ZnCu$_2$La$_3$ (1 1 0) (P4/mmm), 10.3 Å slab | HSE06 hybrid DFT (remark: doubtful: it includes the strain energy of another functional's geometry) | E$_{surf}$: 0.80 J/m²
FeLaSi$_2$ (0 0 1) (Cmcm), 8.0 Å slab | HSE12s (remark: doubtful: it includes the strain energy of another functional's geometry) | E$_{surf}$: -0.14 J/m²
Zn$_2$HgS$_2$Se (11$\bar{2}$0) (R3m), 9.8 Å slab | DFT-LDA (remark: doubtful: it includes the strain energy of another functional's geometry) | E$_{surf}$: 0.32 J/m²
V$_2$ZrCaO$_8$ (1 0 0) (I$\bar{4}$m2), 10.5 Å slab | r2SCAN+D3(BJ)-ATM | E$_{surf}$: 0.67 J/m²
Cu$_4$NiPd (1 1 0) (P4/mmm), 9.4 Å slab | WC (remark: doubtful: it includes the strain energy of another functional's geometry) | E$_{surf}$: 2.16 J/m²
AlNi$_2$Hf$_2$Sb (1 0 0) (I$\bar{4}$2d), 10.5 Å slab | r2SCAN+rVV10 | E$_{surf}$: 2.31 J/m²
RhRb$_3$H$_6$ (1 1 0) (Fm$\bar{3}$m), 6.1 Å slab | DFT (PBEsol) | E$_{surf}$: 0.29 J/m²
Al$_2$Sc (10$\bar{1}$0) (P6$_3$/mmc), 9.2 Å slab | r2SCAN+rVV10 | E$_{surf}$: 1.57 J/m²
AlRh$_2$Nb (1 1 0) (P4/mmm), 4.1 Å slab | DFT (PBEsol) | E$_{surf}$: 2.54 J/m²
Zn$_4$Pd$_2$Pt$_3$ (10$\bar{1}$0) (P$\bar{3}$m1), 11.1 Å slab | r2SCAN+rVV10+SOC (remark: doubtful: it includes the strain energy of another functional's geometry) | E$_{surf}$: 2.03 J/m²
RhIn2 (I4/mcm), (101) surface, 10.7 Å film | MACE-MPA-0 (machine-learned potential) | E$_{surf}$: 0.79 J/m²
Zr2VC (P63/mmc), (11-20) surface, 8.0 Å film | r2SCAN meta-GGA (remark: doubtful: the cell, or its vacuum, may be too small for this result) | E$_{surf}$: 1.64 J/m²
Nb$_2$TaSi$_2$ (1 0 0) (P4/mbm), 6.7 Å slab | PET-OMat-S (machine-learned potential) | E$_{surf}$: 2.46 J/m²
AuTa$_4$C$_2$As (11$\bar{2}$0) (P$\bar{6}$m2), 8.1 Å slab | DFT (PBEsol) | E$_{surf}$: 2.70 J/m²
potassium tantalum oxide (0 0 1) (C2/c), 10.5 Å slab | r2SCAN meta-GGA | E$_{surf}$: 0.66 J/m²
KNa4I5 (Immm), (100) surface, 6.9 Å film | r2SCAN+D3(BJ)-ATM | E$_{surf}$: 0.31 J/m²